ωB97X-D3(BJ) run on gaseous SbH2(iPr), name: dihydrido(isopropyl)antimony finished: central atom–ligand distance d(Sb–H) = 1.707 angstrom, central atom–ligand distance d(Sb–C) = 2.158 angstrom, minimum C-Sb-H angle = 94 degrees, widest angle at antimony between Sb–C and Sb–H bonds = 95 degrees, ∠H–Sb–H = 92 degrees